Within PBEsol, Ag3Sn [Imm2] is found to have a 589 nm reflectivity of 76.19 %, a n(589 nm) of 1.694, an extinction coefficient at 589 nm of 4.604, a n(193 nm) of 0.982 and an extinction coefficient at 193 nm of 1.587.

Within rMS-RPBEl, Al2PSb [R-3m] is found to have a 589 nm reflectivity of 42.37 %, a n(589 nm) of 3.880, an extinction coefficient at 589 nm of 1.765, a n(193 nm) of 0.778 and an extinction coefficient at 193 nm of 2.626.

TaAuCoCd [I-4m2] was studied in PBEsol, where its 589 nm reflectivity equals 54.52 %, its n(589 nm) equals 3.785, its extinction coefficient at 589 nm equals 3.224, its n(193 nm) equals 1.842 and its extinction coefficient at 193 nm equals 1.906.

Within r²SCAN, MgCdTe2 [Pmmm] ((3+3) SL) is found to have a 589 nm reflectivity of 36.80 %, a n(589 nm) of 4.027, an extinction coefficient at 589 nm of 0.465, a n(193 nm) of 1.495 and an extinction coefficient at 193 nm of 2.355.

Ni2ZnHgGa2 [Pmmm] ((1+1) SL) was studied in PBEsol, where its 589 nm reflectivity equals 39.69 %, its n(589 nm) equals 2.613, its extinction coefficient at 589 nm equals 2.068, its n(193 nm) equals 0.992 and its extinction coefficient at 193 nm equals 1.982.

HfRhPdAg [Pmmm] was studied in SCAN, where its 589 nm reflectivity equals 58.62 %, its n(589 nm) equals 5.764, its extinction coefficient at 589 nm equals 3.156, its n(193 nm) equals 1.238 and its extinction coefficient at 193 nm equals 2.005.

Ta4CoNi [Cmmm] ((2+2) SL) was studied in PBEsol, where its 589 nm reflectivity equals 60.61 %, its n(589 nm) equals 3.471, its extinction coefficient at 589 nm equals 3.906, its n(193 nm) equals 1.614 and its extinction coefficient at 193 nm equals 2.604.

Within SCAN+rVV10, RuIrNi4Al2C [P4mm] ((1+1) SL) is found to have a 589 nm reflectivity of 57.85 %, a n(589 nm) of 2.635, an extinction coefficient at 589 nm of 3.434, a n(193 nm) of 2.104 and an extinction coefficient at 193 nm of 1.635.

Within BEEF-vdW, ZrPdPtGe2 [I-4m2] is found to have a 589 nm reflectivity of 52.79 %, a n(589 nm) of 3.107, an extinction coefficient at 589 nm of 3.075, a n(193 nm) of 1.654 and an extinction coefficient at 193 nm of 2.276.

EuGe2-type barium disilicide was studied in WC, where its 589 nm reflectivity equals 43.47 %, its n(589 nm) equals 3.495, its extinction coefficient at 589 nm equals 2.128, its n(193 nm) equals 0.757 and its extinction coefficient at 193 nm equals 2.185.

MnPtSe2S2 [P2_1/m] ((2+2) SL) was studied in rev-vdW-DF2, where its 589 nm reflectivity equals 50.28 %, its n(589 nm) equals 3.663, its extinction coefficient at 589 nm equals 2.779, its n(193 nm) equals 1.604 and its extinction coefficient at 193 nm equals 1.366.

AgAu2InBi2 [P-4m2] was studied in PBEsol+D3, where its 589 nm reflectivity equals 71.75 %, its n(589 nm) equals 1.783, its extinction coefficient at 589 nm equals 4.183, its n(193 nm) equals 0.929 and its extinction coefficient at 193 nm equals 1.900.

inverse Heusler Fe2CoSi was studied in LAK, where its 589 nm reflectivity equals 58.38 %, its n(589 nm) equals 4.170, its extinction coefficient at 589 nm equals 3.654, its n(193 nm) equals 2.118 and its extinction coefficient at 193 nm equals 1.661.

HfTaSi [Pnma] was studied in SG4, where its 589 nm reflectivity equals 51.70 %, its n(589 nm) equals 3.586, its extinction coefficient at 589 nm equals 2.944, its n(193 nm) equals 1.974 and its extinction coefficient at 193 nm equals 2.197.

Within r²SCAN, W6SnPb [Pm-3] (1 + 1 superlattice) is found to have a 589 nm reflectivity of 55.17 %, a n(589 nm) of 4.559, a n(193 nm) of 1.838 and an extinction coefficient at 193 nm of 2.475.

AgCuAuInBi2 [Pmm2] ((1+1) SL) was studied in PBEsol+D3, where its 589 nm reflectivity equals 71.80 %, its n(589 nm) equals 1.947, its extinction coefficient at 589 nm equals 4.351, its n(193 nm) equals 0.836 and its extinction coefficient at 193 nm equals 1.919.

Within PBEsol, CaAg2 [P6/mmm] is found to have a 589 nm reflectivity of 67.60 %, a n(589 nm) of 1.798, an extinction coefficient at 589 nm of 3.791, a n(193 nm) of 0.963 and an extinction coefficient at 193 nm of 1.408.

Zn2VSe2S2 [C2] ((1+1) SL) was studied in PBEsol, where its 589 nm reflectivity equals 32.98 %, its n(589 nm) equals 3.574, its extinction coefficient at 589 nm equals 0.638, its n(193 nm) equals 2.168 and its extinction coefficient at 193 nm equals 1.577.

BaSrMgZnSi2 [Pm] ((2+2) SL) was studied in r²SCAN, where its 589 nm reflectivity equals 50.31 %, its n(589 nm) equals 4.716, its extinction coefficient at 589 nm equals 2.301, its n(193 nm) equals 0.743 and its extinction coefficient at 193 nm equals 1.791.

Within HSE06+BSE, SnSiO4 [Cmmm] is found to have a 589 nm reflectivity of 10.34 % and a n(589 nm) of 1.948.

Within PBEsol, Zr2Ti2Mn3Rh [P4/mmm] ((4+4) SL) (remark: doubtful: it relaxed to a cell whose proportions differ from the given one's by over 8%) is found to have a 589 nm reflectivity of 59.73 %, a n(589 nm) of 4.151, an extinction coefficient at 589 nm of 3.833, a n(193 nm) of 0.912 and an extinction coefficient at 193 nm of 2.637.

BaPdRuSiGe [C222] (1 + 1 superlattice) was studied in r²SCAN, where its 589 nm reflectivity equals 44.67 %, its n(589 nm) equals 2.763, its extinction coefficient at 589 nm equals 2.412, its n(193 nm) equals 1.735 and its extinction coefficient at 193 nm equals 1.531.

Mg2TiVIr2Zn2 [P-4m2] ((1+1) SL) was studied in r²SCAN, where its 589 nm reflectivity equals 60.20 %, its n(589 nm) equals 3.204, its extinction coefficient at 589 nm equals 3.812, its n(193 nm) equals 1.196 and its extinction coefficient at 193 nm equals 1.999.

Within MN15-L, TiAuGeSi [P4/nmm] is found to have a 589 nm reflectivity of 58.91 %, a n(193 nm) of 1.300 and an extinction coefficient at 193 nm of 2.460.

YSe2 [Immm] was studied in LDA (remark: doubtful), where its 589 nm reflectivity equals 22.51 %, its n(589 nm) equals 2.685 and its extinction coefficient at 589 nm equals 0.529.

Within revTPSS, Sr2InSi [Amm2] is found to have a 589 nm reflectivity of 46.15 %, a n(589 nm) of 3.001, an extinction coefficient at 589 nm of 2.507, a n(193 nm) of 1.049 and an extinction coefficient at 193 nm of 1.644.

HfVNi2Ge2 [Pmm2] ((1+1) SL) was studied in r²SCAN, where its 589 nm reflectivity equals 48.98 %, its n(589 nm) equals 3.375, its n(193 nm) equals 1.790 and its extinction coefficient at 193 nm equals 2.209.

Within r²SCAN, NbZn2Tl [P4/mmm] is found to have a 589 nm reflectivity of 48.61 %, a n(589 nm) of 4.033, an extinction coefficient at 589 nm of 2.462, a n(193 nm) of 1.307 and an extinction coefficient at 193 nm of 3.115.

Within r²SCAN, NiIrGe2 [P2_1/c] ((2+2) SL) is found to have a 589 nm reflectivity of 50.17 %, a n(589 nm) of 3.834, an extinction coefficient at 589 nm of 2.722, a n(193 nm) of 1.844 and an extinction coefficient at 193 nm of 2.548.

Ir2Co2SiGe [P4mm] (1 + 1 superlattice) was studied in PBEsol, where its 589 nm reflectivity equals 49.25 %, its n(589 nm) equals 3.385, its extinction coefficient at 589 nm equals 2.730, its n(193 nm) equals 2.160 and its extinction coefficient at 193 nm equals 2.101.

Ni3C [P6322] was studied in r2SCAN-L, where its 589 nm reflectivity equals 45.80 %, its n(589 nm) equals 2.792, its extinction coefficient at 589 nm equals 2.496, its n(193 nm) equals 1.338 and its extinction coefficient at 193 nm equals 1.568.

Mo2RhCo [Pmmn] was studied in r²SCAN, where its 589 nm reflectivity equals 63.13 %, its n(589 nm) equals 4.684, its extinction coefficient at 589 nm equals 4.302, its n(193 nm) equals 1.016 and its extinction coefficient at 193 nm equals 2.764.